Calculated properties

| formula | space group | system | theory | remark | result |
|---|---|---|---|---|---|
| (100)-oriented O6Sr2TiZr surface | I4/m | film 11.1 angstroms in thickness | HSE06+D3(BJ) | - | calculated bandgap energy 4.7 eV |
| 3R-niobium disulphide | - | isolated sheet, 3-layer | rVV10 | - | D(E) averaged from about 0.2 eV below to about 0.2 eV above E_F 0.976 states/eV per atom |
| zinc tin nitride | P-6m2 | - | LDA | - | formation energy per atom -0.1 eV/atom |
| Mg3BN3 | P63/mmc | Zn substituting for B, 1 in 8 | LDA | doubtful | net μ_spin per cell 0.000 μ_B; maximum local spin moment 0.000 μ_B |